First-principles data

Q: What does DFT-PBEsol give for Sn_In in tetragonal In2Pt8As (space group P4/mmm, tetragonal) (substituted fraction x = 1/8)?
A: The density of states N(E) averaged over approximately E_F ± 0.4 eV is 0.433 states/eV per atom.